DFT results

| Compound | Symmetry | Case | Method | Remark | Result |
|---|---|---|---|---|---|
| Sb2Te2S | R-3m | F on S's site, in the growth that favours it most | r2SCAN+rVV10 with HSE06 band edges | - | formation energy in the +1 charge state with the Fermi level at the valence band maximum 0.55 eV; formation energy in the 0 charge state with the Fermi level at the valence band maximum 1.00 eV; formation energy in the -1 charge state with the Fermi level at the valence band maximum 1.64 eV |
| Ba2InAlO5 | P63/mmc | (0001) surface, ending in Al over 3 O and, on the other side, ending in BaO over Al | DFT-r2SCAN | - | γ_avg 1.14 J/m2; E − E_VBM of occupied surface states 0.21 eV; mean tensile surface stress averaged over in-plane directions 0.3 N/m |
| LaBi2O4I(0 0 1) surface | P4/mmm | terminated by half a layer of I over Bi, from the bulk band edges | DFT-r2SCAN | - | ionization potential (IP) 6.91 eV |
| wurtzite ZnO | P63mc | gallium dopant on a zinc site adjacent to a sulfur dopant on an oxygen site (Ga_{Zn}–S_{O}) | DFT-HSE06 | - | pairing energy (Fermi energy at mid-gap, > 0 is attractive) -0.18 eV; pairing energy (Fermi energy at the conduction band edge, > 0 is attractive) -0.18 eV; pairing energy (neutral pair from neutral constituents, > 0 is attractive) -0.18 eV |
| BiO2(0 1 0) surface | Pnna | terminated by half a layer of Bi over O, from the bulk band edges | DFT-r2SCAN | - | EA 4.18 eV |
| CdZnS2 | P-4m2 | Ni on Zn's site, in the growth that favours it most | r2SCAN with HSE06 band edges | - | formation energy in the +2 charge state with the Fermi level at the valence band maximum 0.97 eV; formation energy in the +1 charge state with the Fermi level at the valence band maximum 0.03 eV; formation energy in the 0 charge state with the Fermi level at the valence band maximum 0.45 eV; formation energy in the -1 charge state with the Fermi level at the valence band maximum 2.69 eV; formation energy in the -2 charge state with the Fermi level at the valence band maximum 6.20 eV |
| orthorhombic Ca2Ge | - | lanthanum dopant on a calcium site (La_{Ca}), 4c site (0.02, 0.25, 0.18), most favorable growth conditions for this defect | r2SCAN with HSE06 band edges | - | defect formation energy E^f for a mid-gap Fermi level 0.08 eV |
| Cd3BeS4 | P-43m | beryllium vacancy (V_{Be}) | r2SCAN with HSE06 band edges | further charges may be stable | PL FWHM (300 K, electron capture, initial charge -1) 0.40 eV |